When N2H4* → NH2NH* + H* on Rh(111) precovered with 6.0 Cl/nm² (1.01 nm² cell) is calculated with harmonic transition-state theory on r2SCAN+rVV10//rev-vdW-DF2 (remark: the same calculation in rev-vdW-DF2 missed its lab check on clean surfaces' barriers; any barrier to entering the layer is left out; the slab's lower magnetic state isn't used), the log10 γ (reaction probability per gas-phase collision with the surface, no blocking by the layer, 300 °C) is 0.0.
We ran harmonic transition-state theory on RPBE//rev-vdW-DF2 on the reaction Ru(cymene)(tmm)* → Ru(CH2C(CH)CH2)(cymene)* + H* on Ru(0001) precovered with 5.0 H per nm² (1.59 nm² cell, cymene: p-cymene, tmm: trimethylenemethane) (remark: the search may have missed a lower arrangement of the layer; any barrier to entering the layer is left out; may be too fast, as any rise to the separated fragments isn't counted) and found that its log10 γ (reaction probability per gas-phase collision with the surface, no blocking by the layer, 300 °C) is -16.1.
We ran harmonic transition-state theory on optB88-vdW//rev-vdW-DF2 on the reaction HCOOH* → CHOH* + O* on Mo(110) precovered with 10.7 O per nm² (1.12 nm² cell) (remark: the same calculation in rev-vdW-DF2 missed its lab check on clean surfaces' barriers; the layer has a lower arrangement that the search missed; the barrier may be far too high, as the path may not begin at the reactant's lowest pose; counts from the reactant's rearranged layer; the top may be too high, as its layer is in a higher form than the reactant's; any barrier to entering the layer is left out) and found that its log10 γ (reaction probability per gas-phase collision with the surface, no blocking by the layer, 300 °C) is -5.0.
We ran harmonic transition-state theory on RPBE//rev-vdW-DF2 on the reaction Ir(C2H4)2(Cp)* → Ir(cyclo[CCHCHCHCH])(C2H4)2* + H* on Ir(211) precovered with 5.5 H per nm² (1.82 nm² cell) (remark: may be too fast, as any rise to the separated fragments isn't counted) and found that its log10 γ (reaction probability per gas-phase collision with the surface, no blocking by the layer, 300 °C) is -18.5.
When the reaction Ni(iPr-amd)2* → Ni(CH3CH(CH2)NC(CH3)NCH(CH3)CH3)(iPr-amd)* + H* on Al/Ni-terminated NiAl(110) precovered with 8.5 H per nm² (1.64 nm² cell, iPr-amd: N,N'-diisopropylacetamidinate) is calculated with harmonic transition-state theory on r2SCAN+rVV10//rev-vdW-DF2 (remark: the same calculation in rev-vdW-DF2 missed its lab check on clean surfaces' barriers; any barrier to entering the layer is left out; may be too fast, as any rise to the separated fragments isn't counted), the log10 γ (reaction probability per gas-phase collision with the surface, no blocking by the layer, 300 °C) is -8.6.
When the reaction CO2* → CO* + O* on Si-terminated tetragonal MoSi2(112) precovered with 12.1 O per nm² (1.24 nm² cell) is calculated with harmonic transition-state theory on RPBE//rev-vdW-DF2 (remark: the layer has a lower arrangement that the search missed; the barrier may be too high, as the path starts above the reactants' lowest state; the surface itself rearranges; the layer rearranges into a higher form than its reference, and a lower one may exist; may include a further rebuilding of the surface), the log10 γ (reaction probability per gas-phase collision with the surface, no blocking by the layer, 300 °C) is -13.2.